Computed values

| formula | system | method | remark | C_Q(¹⁷O) [MHz] |
|---|---|---|---|---|
| amorphous 1:1:2 indium-gallium-zinc oxide | O atom (bonded to 1 Ga and 2 Zn; 3.25 Å from the defect) at an O vacancy (charge 0; the missing O was bonded to 1 Ga and 2 Zn; nearest metals Ga at 1.5 Å, Zn at 1.6 Å, Zn at 2.0 Å, Zn at 3.5 Å and Zn at 3.6 Å) | LAK on r2SCAN geometries | such values missed their lab check; a learned potential made the glass; the sign means little, as η is near 1 | 4.17 |
| a-InGaO (In:Ga = 3:1) | O atom (bonded to 4 In; 2.67 Å from the defect) at an O vacancy holding one H (charge +1; as H on metal; the missing O was bonded to 4 In; nearest metals In at 2.0 Å, In at 2.4 Å, In at 2.5 Å, In at 2.6 Å and In at 3.2 Å) | HSE06 on r2SCAN geometries | such values missed their lab check; a learned potential made the glass | -3.03 |
| amorphous In-Ga oxide (In:Ga = 1:5) | O atom (bonded to 1 In and 2 Ga; 3.17 Å from the defect) at interstitial H (charge -1; as a hydroxyl; nearest metals Ga at 2.6 Å, Ga at 2.6 Å, In at 2.8 Å, Ga at 3.1 Å and Ga at 3.1 Å) | LAK on r2SCAN geometries | such values missed their lab check; a learned potential made the glass; metals trap two of the electrons, and in HSE06 such forms are almost never as stable as charge +1 | 4.42 |
| amorphous 2:1:1 indium-gallium-zinc oxide | O atom (bonded to 2 In and 1 Ga at 1.81 to 2.22 Å), defect-free, quenched sample 4 | LAK on r2SCAN geometries | such values missed their lab check; a learned potential made the glass | 4.40 |